Calculated properties

| formula | space group | case | functional | remark | result |
|---|---|---|---|---|---|
| CrPt4 | C2/m | Au dopant on a Pt site (site 1 of 2), 1 out of 24 | DFT (r2SCAN) | - | D(E) averaged from about 0.4 eV below to about 0.4 eV above E_F 1.086 states/eV per atom; DOS spin polarization near E_F 0.30 %; total magnetization of the cell 0.424 μB; largest atomic spin magnetic moment 3.208 μB |
| Mg5MnPt6 | Immm | - | PET-OMat-S (machine-learned potential) | - | lowest optical-branch frequency at the BZ center (negative for an imaginary mode) 77.89 cm-1 |
| (100)-oriented CdHg2S3 surface | Imm2 | film 12.4 angstroms in thickness | vdW-DF3-opt2 | - | E_vac − E_VBM 5.84 eV |
| CaMgMo2O8 | P2 | - | DFT (PBEsol) | doubtful | electron effective mass m* 4.53 m_0 |
| ZrS2I2 | - | atomically thin sheet | DFT (PBEsol) | - | E_vac − E_VBM 6.06 eV |
| 3R-copper indium oxide | - | W dopant on an In site, 1 out of 7 | hybrid DFT (HSE06) | - | calculated maximum gap around the Fermi energy 1.218 eV; calculated HOMO-LUMO energy gap ΔE_HL 0.420 eV; total magnetization of the cell 3 μB; largest atomic spin magnetic moment 2.250 μB |
| ordered Ta0.5Nb0.5W2 | P-3m1 | - | DFT (r2SCAN) | - | unit-cell parameter a 4.524 Å; lattice parameter c 5.567 Å |
| BaIr8P4 | P-1 | Te substituting for P, 1 in 8 | DFT (PBEsol) | - | substitution energy 2.53 eV |